Computed values

When one impact of a neutral 50 eV Ar atom on pristine TiN(100) (polar angle 0°, impact parameter 0.63 Å relative to the outermost N and 1.49 Å relative to Ti 0.2 Å below the top, 0 K, depth referenced to the highest host atom (negative above)) is calculated with r²SCAN molecular dynamics (remark: one trajectory, not a mean), the distance from the impinging particle to its closest neighbor after 0.8 fs of simulation time is 3.87 Å, the distance from the impinging particle to its closest neighbor after 5 fs of simulation time is 3.23 Å, the distance from the impinging particle to its closest neighbor after 9.2 fs of simulation time is 2.60 Å, the distance from the impinging particle to its closest neighbor after 13.4 fs of simulation time is 2.00 Å, the distance from the impinging particle to its closest neighbor after 17.9 fs of simulation time is 1.54 Å and the distance from the impinging particle to its closest neighbor after 23.3 fs of simulation time is 1.44 Å.

When one impact of a neutral 35 eV Ar atom on bare amorphous InGaZnO4 (incident along the normal, on a line that passes 0.86 Å from O 2.0 Å below the top and 1.02 Å from Zn 2.0 Å below the top, slab at 0 K, depths below the host's highest atom, negative above it) is calculated with r²SCAN molecular dynamics (remark: one trajectory, not a mean; a learned potential made the glass), the distance from the impinging particle to its closest neighbor after 34.2 fs of simulation time is 2.01 Å, the distance from the impinging particle to its closest neighbor after 54.8 fs of simulation time is 2.45 Å, the distance from the impinging particle to its closest neighbor after 112 fs of simulation time is 2.73 Å, the distance from the impinging particle to its closest neighbor after 144.1 fs of simulation time is 3.12 Å, the distance from the impinging particle to its closest neighbor after 174.1 fs of simulation time is 3.06 Å and the distance from the impinging particle to its closest neighbor after 232.9 fs of simulation time is 3.71 Å.

When one impact of a neutral 25 eV Cl atom on bare Cu(111) surface (launched straight down at a 0 K slab, toward a spot 0.1 Å from the highest Cu atom, on a line 0.10 Å from a top Cu and 1.36 Å from another Cu 2.1 Å below the top, depths counted down from the highest host atom, negative values lying above it) is calculated with r²SCAN molecular dynamics (remark: one trajectory, not a mean), the distance from the impinging particle to its closest neighbor after 46.8 fs of simulation time is 2.97 Å, the distance from the impinging particle to its closest neighbor after 64.2 fs of simulation time is 3.24 Å, the distance from the impinging particle to its closest neighbor after 82.7 fs of simulation time is 3.50 Å, the distance from the impinging particle to its closest neighbor after 103.6 fs of simulation time is 3.78 Å and the distance from the impinging particle to its closest neighbor after 126.9 fs of simulation time is 4.07 Å.

When one impact of a neutral 25 eV Ar atom on rearranged form of bare β-Si3N4(0001) (incident along the normal, on a line that passes 0.67 Å from N 0.5 Å below the top and 1.64 Å from Si 0.9 Å below the top, slab at 0 K, depths below the host's highest atom, negative above it) is calculated with r²SCAN molecular dynamics (remark: one trajectory, not a mean), the distance from the impinging particle to its closest neighbor after 1.2 fs of simulation time is 3.35 Å, the distance from the impinging particle to its closest neighbor after 7.1 fs of simulation time is 2.72 Å, the distance from the impinging particle to its closest neighbor after 13.1 fs of simulation time is 2.12 Å, the distance from the impinging particle to its closest neighbor after 19.7 fs of simulation time is 1.73 Å, the distance from the impinging particle to its closest neighbor after 21.2 fs of simulation time is 1.72 Å and the distance from the impinging particle to its closest neighbor after 29.4 fs of simulation time is 2.01 Å.

We ran r²SCAN molecular dynamics on one impact of a neutral 25 eV Ar atom on Cl-covered α-cristobalite SiO2(101) (4.9 Cl atoms/nm²) (incidence ⊥ surface, Cl 1.52 Å off the incident axis at height 1.5 Å, Si 1.48 Å off it at depth 0.5 Å, slab T = 0 K, depth from the top host atom (+ below, − above)) (remark: one trajectory, not a mean) and found that its distance from the impinging particle to its closest neighbor after 1.2 fs of simulation time is 3.70 Å, its distance from the impinging particle to its closest neighbor after 7.1 fs of simulation time is 3.12 Å, its distance from the impinging particle to its closest neighbor after 13 fs of simulation time is 2.58 Å, its distance from the impinging particle to its closest neighbor after 19 fs of simulation time is 2.14 Å, its distance from the impinging particle to its closest neighbor after 25.3 fs of simulation time is 1.95 Å and its distance from the impinging particle to its closest neighbor after 26.7 fs of simulation time is 1.96 Å.

We ran r²SCAN molecular dynamics on one impact of a neutral 25 eV Ar atom on W(110) with 14.2 nm⁻² of F added to the clean surface (incident along the normal, aimed at a point 0.1 Å from the middle of the widest gap between the top atoms, on a line that passes 1.92 Å from F 1.6 Å above the top and 1.74 Å from F 1.2 Å above the top, slab at 0 K, depths below the host's highest atom, negative above it) (remark: one trajectory, not a mean) and found that its distance from the impinging particle to its closest neighbor after 1.2 fs of simulation time is 3.25 Å, its distance from the impinging particle to its closest neighbor after 7.1 fs of simulation time is 2.75 Å, its distance from the impinging particle to its closest neighbor after 13 fs of simulation time is 2.34 Å, its distance from the impinging particle to its closest neighbor after 19 fs of simulation time is 2.05 Å, its distance from the impinging particle to its closest neighbor after 26.8 fs of simulation time is 1.92 Å and its distance from the impinging particle to its closest neighbor after 32.8 fs of simulation time is 1.66 Å.